| crystal | system | theory | remark | ¹⁷⁷Hf isotropic hyperfine parameter a_iso [MHz] | b(¹⁷⁷Hf) in A∥ = a + 2b [MHz] |
|---|---|---|---|---|---|
| baddeleyite-type HfO2 | Cu atom occupying a Hf lattice site, charge -2, spin 1/2, about C1 symmetry, nucleus: Hf with 7 O at 2.01 to 2.27 Å, 3.6 Å from the atom with the most spin | DD-PBE0 on HSE06 geometries | hardly checked against measurements for such a metal; the isotropic part lacks core polarization | 8.04 | 0.60 |